DFT results

compound	symmetry	system	method	surface energy [J/m2]
Rb2TaCl6	No. 225	(111)-oriented surface, 17.2 Å film	PET-MAD-S 1.6 (machine-learned potential)	0.09
AuCu5	No. 65	(100)-oriented surface, 3.7 Å film	PET-OMat-S (machine-learned potential)	1.45